Simulation summary

Formula, Symmetry, Case, Theory, Remark, Result
intermediate in the aqueous oxidation of the Si-Ge bond of SiH2(GeH3)-GeH3 (a cluster model of SiGe) by H2O2 with NH3, -, "3 further explicit waters, etchant at 1 mol/L, its parts already together, multistep oxidation; at this point: adduct", B3LYP-D4/C-PCM, -, distance between the central Si and the leaving Ge 2.412 Å; new Si–O bond length 1.891 Å; entering group–reaction centre–leaving group bond angle 86 °
Cu_Al substitution at the CSL Σ5 (310)[001] symmetric tilt boundary in θ CuAl2, -, "aluminum site, 1.7 Å from the GB plane, single antisite in a boundary cell of 0.91 nm²", r²SCAN, not checked against measurements, energy of the segregated solute minus that of the solute on a substitutional site in bulk CuAl2 -0.16 eV
second transition state for W–O bond cleavage by aqueous Cl⁻ in the WO3 cluster model WO2(OH)-OWO2OH, -, "3 further explicit waters, etchant at 1 mol/L, a path on which the metal first binds the new group; at this point: H transfer", B3LYP-D4/C-PCM, -, distance between the central W and the leaving O 2.231 Å; abs(ν_imag) 727 cm⁻¹
wurtzite-type AlN with indium substituted on 12.5% and lanthanum on 12.5% of the cation sites, -, "fully relaxed, single Al36In6La6N48 SQS, single domain", GGA-PBEsol, not checked against measurements, "piezoelectric coefficient e33 1.61 C/m²; piezoelectric coefficient e31 -0.65 C/m²; piezoelectric coefficient e15 -0.55 C/m²; e31,f -1.26 C/m²"
Si (Fd-3m) with In on 1.85% of the Si sites (9.2×10²⁰ cm⁻³), -, "periodic array of neutral dopants, at the undoped r2SCAN lattice, no spin-orbit coupling", r²SCAN, the same calculation in HSE06 missed its lab check, "calculated hole-induced band gap change in the pristine host (jellium model, equal carrier density) 0.019 eV; m*_opt (undoped host + jellium, same hole concentration) 0.373 m_e; unscreened plasma energy of the pristine host with as many holes and a uniform compensating background charge 1.84 eV"
H_O (one H on an O site) in amorphous In-Ga-Zn oxide with In:Ga:Zn = 3:1:2, -, "defect charge +1, H bridging Zn and In at 1.91 and 1.94 Å respectively, H to nearest O 2.63 Å", r²SCAN, a learned potential made the glass; this method's wavenumbers just missed their lab check, highest-frequency H vibrational mode (harmonic) 1246 cm⁻¹; H Bader charge -0.50 e
a free-standing (111) film of 5 cation layers cut from polar orthorhombic (Pca21) HfO2, -, "polar axis c, with 3 HCl taken up on each face per 45 Å² cell", one-shot HSE06 on r2SCAN+rVV10 orbitals and geometries, not checked against measurements; sensitive to the arrangement of H; the k-mesh can miss a band edge, "electron affinity (EA) based on the bulk conduction band edge, on the face with positive polarisation charge 2.04 eV; χ (bulk CBM, P⁻ surface) 3.73 eV"
reaction SiHCl(g) → SiCl(g) + H(g), -, -, B2GP-PLYP-D3(BJ)//ωB97X-D3(BJ), not checked against measurements, "bond strength (BDE, 0 K) 3.00 eV"
Al, "Fm-3m, No. 225", "self-supporting film (orientation (110), thickness 2.96 nm), number of atomic layers N = 21", r²SCAN, not checked against measurements, per-atom excess energy E_exc vs. bulk (0 K) 0.076 eV per atom; effective surface energy γ_eff at 0 K (excess energy per nominal area) 1.13 J m-2
the gas-phase ion-pair formation e⁻ + Ge(O)H2 → Ge(O)H⁺ (rearranged) + H⁻ + e⁻, -, -, B2GP-PLYP-D3(BJ)//ωB97X-D3(BJ), not checked against measurements, thermodynamic energy threshold E_thr at 0 K 8.00 eV
gas-phase reaction NHBr2 → NBr2 + H, -, -, r2SCAN-D4//PBE0-D3(BJ), not checked against measurements, bond-breaking enthalpy at 298 K 318.5 kJ mol⁻¹
β-Si3N4(0001) with 6.0 NH2 and 6.0 NH per nm², -, "gain peak (mostly the twist of NH2 bonded to two Si; the lower in wavenumber of 2 such) in the infrared difference spectrum (after less before, reacting groups only, field normal to the surface, 20 cm-1 line width) of the step N-H* + MoF6 → N-MoF5* + HF, 1.5 nm² cell", r2SCAN+rVV10, not checked against measurements; the product may have lower forms, height-matched single-line IR intensity gained per simulation cell 190 km/mol
[Sn(C2H6O7P2)(H2O)3] (solvent: water), -, "roughly square pyramidal, singlet, ligand bound by 2 phosphoryl O, protonated at alcohol O and phosphoryl O ×2; ligand, in any protonation state: 1-hydroxyethane-1,1-diphosphonate", ωB97M-V/SMD//B3LYP-D4 with no outer waters, -, "IAO net charge q(Sn) 1.15 e; intrinsic atomic orbital charge on the 1-hydroxyethane-1,1-diphosphonate ligand -1.35 e; mean IAO charge of the aqua ligands 0.07 e; net atomic charge of the most positive H from IAO population analysis 0.438 e"
the aqueous cleavage of the Ga-O bond of Ga(OH)2(H2O)-OGa(OH)2(H2O) (a cluster model of Ga2O3) by HO2⁻ (keeping its O-O bond), -, "3 further explicit waters, etchant at 1 mol/L, a path on which the metal first binds the new group", LC-ωPBE-D3(BJ)/SMD//B3LYP-D4, "this method missed its lab check; the metal has fewer neighbors than in many solids, so may react far more easily than its film; the metal may hold too few waters; ωB97M-V's barriers on metals are below measured ones; forms with a further bridge, which can be much lower, were left out", Gibbs free energy of activation ΔG‡ at 25 °C for the greatest climb from the reactants or any previously reached minimum 46.6 kJ mol⁻¹; log10 of the reaction rate per bond in 1/s from the Eyring equation at 25 °C with 1 M etchant 4.6
4H-SiC, -, "Fe_i defect, 4H polytype, charge +1, spin 3/2, about C3v symmetry, nucleus: Si with 4 C at 1.88 to 1.90 Å, 3.87 Å from the atom with the most spin, mean of 3 alike", HSE, -, ∫(ρ↑ − ρ↓) dV over the atom's Voronoi cell 0.010 electrons; atomic s spin population ρ_s (PAW sphere) 0.002 electrons; site-projected net spin of p character (PAW sphere) 0.003 electrons; d contribution to the site's PAW-sphere spin magnetisation 0.001 electrons
OSG network (SiCOH) of composition Si30C10O55H30 with a third as many CH3 groups as silicon atoms, -, "one Kr atom, most favorable site in one cell, center to nearest glass atom 2.74 Å before insertion, shortest contact after insertion 3.02 Å for Kr–H, no thermal motion", r2SCAN+rVV10, the glass is a bond-switching model, net Bader charge of the krypton atom 0.01 e; max. glass-atom displacement 0.44 Å; ΔE_strain of the amorphous host 0.02 eV